First-principles data

tetragonal TaNbRu₄Rh₂ [P4/mmm], point defect W_Nb, on 1 of 4 sublattice sites | r2SCAN+rVV10 | density of electronic states g(E) within roughly 0.4 eV on either side of the Fermi level 0.877 states/eV per atom
tetragonal Mg₃Pt₄Zn [I4/mmm], point defect v_Zn⁰, supercell size: 32 atoms | DFT-PBEsol | density of electronic states g(E) within roughly 0.4 eV on either side of the Fermi level 0.251 states/eV per atom
monoclinic NbW₃S₃Se₅ [Pm] | GFN1-xTB (tight binding) | density of electronic states g(E) within roughly 0.4 eV on either side of the Fermi level 0.376 states/eV per atom
MgYPd4Pb2 [C2/m] | DFT-PBEsol | density of electronic states g(E) within roughly 0.4 eV on either side of the Fermi level 0.427 states/eV per atom
orthorhombic Fe₃InSn₂ [Cmmm] | DFT-HSE06 (remark: not the ground state) | density of electronic states g(E) within roughly 0.4 eV on either side of the Fermi level 0.359 states/eV per atom | DOS spin polarization near E_F -14.52 % | maximum site-projected spin moment 2.969 μ_B
monoclinic TaMo₃Se₈ [Pm], point defect As_Se (site 7 of 8), dopant: As, 12.5% | DFT-r2SCAN (remark: doubtful: the average over energy may be far from the value at the Fermi level itself, and can even change the other way) | density of electronic states g(E) within roughly 0.4 eV on either side of the Fermi level 0.377 states/eV per atom
monoclinic Ti₅B₃Si₂ [C2/m] | DFT (LDA) | density of electronic states g(E) within roughly 0.4 eV on either side of the Fermi level 0.527 states/eV per atom
monoclinic La₃Cu₂Al₃ [P2₁/m], point defect Ni_Cu, on 1 of 8 sublattice sites | DFT-PBEsol | density of electronic states g(E) within roughly 0.4 eV on either side of the Fermi level 0.775 states/eV per atom
Nb2Si3C5 [P3m1] | DFT-HSE06 | density of electronic states g(E) within roughly 0.4 eV on either side of the Fermi level 0.270 states/eV per atom
tetragonal ScRuRh₂B [P4/mmm], point defect v_Ru⁰, supercell size: 30 atoms | DFT-PBEsol | density of electronic states g(E) within roughly 0.4 eV on either side of the Fermi level 0.689 states/eV per atom
monoclinic Mg₃Y₃LuCo₂ [Pm] | DFT-r2SCAN | density of electronic states g(E) within roughly 0.4 eV on either side of the Fermi level 0.827 states/eV per atom | excess enthalpy over a mechanical mixture of P2/m Mg₃Y₄Co₂ and P2/m Mg₃Lu₄Co₂ -0.618 meV per atom
Zr4SnS8 [R-3m], neutral Zr interstitial, 26-atom cell | DFT-r2SCAN | density of electronic states g(E) within roughly 0.4 eV on either side of the Fermi level 0.459 states/eV per atom
YMnNi4 [F-43m], La substituting for Y, 1 in 4 | DFT-r2SCAN | density of electronic states g(E) within roughly 0.4 eV on either side of the Fermi level 0.711 states/eV per atom | DOS spin polarization near E_F -50.43 % | total magnetic moment per cell 22.57 μ_B | maximum site-projected spin moment 4.144 μ_B
trigonal HfZr₃Al₂C₂ [P3m1], point defect Alᵢ⁰, supercell size: 32 atoms | DFT-HSE06 | density of electronic states g(E) within roughly 0.4 eV on either side of the Fermi level 0.255 states/eV per atom
FePd2Se2 [Ibam] | r2SCAN-L | density of electronic states g(E) within roughly 0.4 eV on either side of the Fermi level 0.515 states/eV per atom | DOS spin polarization near E_F -10.66 % | maximum site-projected spin moment 0.853 μ_B
tetragonal Ca₂PtPd₃Si₄ [P-4m2], point defect Pt_Si⁰ (site 1 of 3), supercell size: 40 atoms | DFT-HSE06 | density of electronic states g(E) within roughly 0.4 eV on either side of the Fermi level 0.378 states/eV per atom